First-principles data

compound	space group	case	functional	remark	result	lab value
HfSeTe	P2/m, #10	+1.2% uniaxial strain parallel to [100]	vdW-DF-cx	-	atomic volume 27 Å^3/atom	-
Li2TiWO6	R3	-	GGA-PBEsol	-	compression modulus 94 GPa	-
Co2Ni2SnSi7	Fmm2, #42	-	PET-OMat-S (machine-learned potential)	-	formation energy from the elements -0.3 eV/atom	-
TaNbN2	Imm2, #44	-	PET-OMAD-S (machine-learned potential)	-	min. optical phonon freq. at Γ (imag. as negative) 215.6 cm⁻¹	-
SiSn	Pm-3m, #221	-	LAK	-	formation energy from the elements 0.9 eV/atom	-
Ba2ZrTiO6	Pmm2, #25	-	rigid-ion Morse (force field)	doubtful	atomic volume 14 Å^3/atom	-
Ni2InSb	Pmm2, #25	at 4 GPa	r²SCAN	-	calculated band gap 0.0 eV	-
KGdMo2O6	P4/mmm, #123	-	GGA-PBE	-	formation energy from the elements -2.2 eV/atom	-
KSbSe2	P2/c, #13	-	GGA-PBE	-	calculated E_g (direct) 1.250 eV	-
WMoN2	Pnnm, #58	-	GGA-PBE	doubtful: the cells may differ in a second way, such as a distortion that only some of them made, so their differences needn't come from the stated change	DOS near E_F (about ±0.4 eV) 0.441 states/eV per atom	-
SnHgS2	P-6m2, #187	-	vdW-DF2	doubtful: the gap is so narrow that the bands may be crossed or inverted	calculated band gap 0.1 eV	-
SiO2	Cmcm, #63	(100)-plane biaxial strain: +0.5%	GGA-PBEsol	-	strain energy per atom 0.254 meV atom⁻¹; direction-averaged in-plane stress σ_ip (positive for tension) 0.265 GPa	-
K4Cl3Br	Pmmm, #47	(010)-plane biaxial strain: -1.2%	HSE06@PBE	-	calculated E_g (direct) 6.026 eV	-
B1 BaO	-	at 4 GPa	rigid-ion Morse (force field)	-	atomic volume 20 Å^3/atom	-
YSc2InN4	I4/mmm	+2.25% uniaxial strain along [100]	GGA-PBEsol	-	c lattice constant 9.156 Å; crystal density 5.782 g cm⁻³; avg. NN distance r_NN 2.287 Å; smallest first-neighbour distance of scandium 2.286 Å; maximum first-shell Sc–neighbour separation r_max 2.373 Å; mean transverse normal strain -0.507 %	-
HfZr3O8	Immm	-	GGA-PBE	-	formation energy from the elements -3.4 eV/atom	-
cubic CoZrF6	-	(110)-plane biaxial strain: +2%	r²SCAN+rVV10	-	magnetic moment per atom 0.4 μB/atom	-
TaNbP2	Pmm2, #25	(001)-plane biaxial strain: -1%	GGA-PBEsol	doubtful	DOS near E_F (about ±0.2 eV) 0.107 states/eV per atom	-
Cd2GeSiO6	R3, #146	-	SevenNet-0 (machine-learned potential)	-	atomic volume 11 Å^3/atom	-
GaAl3N4	P3m1, #156	-	r²SCAN	-	m_e* 0.29 m_e	-
Zr2Ge2TeO	P4mm, #99	-	MACE-MPA-0 (machine-learned potential)	-	atomic volume 19 Å^3/atom	-
MnFe2Co4Ni5	Pmmm, #47	+1.2% uniaxial strain parallel to [001]	vdW-DF	-	magnetic moment per atom 1.4 μB/atom	-
SrCdAsF	P4/nmm, #129	-	GGA-PBEsol	-	formation energy from the elements -1.8 eV/atom	-
HfSi2N3	I4/mmm	-	GGA-PBEsol	-	atomic volume 10 Å^3/atom	-
ZnSiO3	C2/m, #12	-	r²SCAN	-	calculated band gap 3.6 eV	-
B1-MoN	Fm-3m, #225	-	LDA	-	DOS near E_F (about ±0.2 eV) 0.829 states/eV per atom; mean magnitude of the group velocity on the Fermi surface 6.233 10⁵ m/s	-
PbFCl-type BaFI	-	+0.8% uniaxial strain parallel to [100]	GGA-PBEsol	without LO-TO splitting	highest optical phonon frequency at Γ 243 cm⁻¹	-
Ba2TiPbO6	Amm2, #38	(001)-plane biaxial strain: +1.5%	r²SCAN	-	maximum first-shell Ti–neighbour separation r_max 1.953 Å; strain component in the direction normal to (001) -1.028 %	-
YAl5N6	P-3m1, #164	-	WC	-	calculated E_g (direct) 1.186 eV	-
Ag2CuIn3Sn2	Pm	+2.25% shear strain between [010] and [100]	PET-OMAD-S (machine-learned potential)	-	strain energy per atom 0.471 meV atom⁻¹; τ 0.326 GPa	-
zinc-blende BeS	F-43m, #216	+1.5% strain along [001], no Poisson relaxation	GW (G0W0@PBE)	-	calculated band gap 4.6 eV	unstrained BeS (F-43m): band gap = 5.5 eV
AlB3N4	P-4m2	-	GGA-PBE	-	calculated band gap 3.3 eV	-